Computed values

* hexagonal niobium disilicide in No. 180, Rh dissolved, rich limits from the elemental reference phases or the onset of spontaneous vacancy formation, neglecting secondary compound phases: r2SCAN (remark: this method missed its lab check; this route is in doubt) equilibrium activation energy Q for diffusion via Nb vacancies in the Nb-rich limit, measured from its lowest-energy site 9.25 eV, equilibrium E_a for Nb-vacancy-assisted diffusion from the ground-state site, Si-rich 6.91 eV
* trigonal niobium subnitride in No. 162, Mn dissolved, rich limits from the elemental reference phases or the onset of spontaneous vacancy formation, neglecting secondary compound phases: optB86b-vdW on r2SCAN geometries (remark: the same calculation in r2SCAN missed its lab check) equilibrium activation energy Q for diffusion via Nb vacancies in the Nb-rich limit, measured from its lowest-energy site 5.43 eV, equilibrium E_a for Nb-vacancy-assisted diffusion from the ground-state site, N-rich 3.85 eV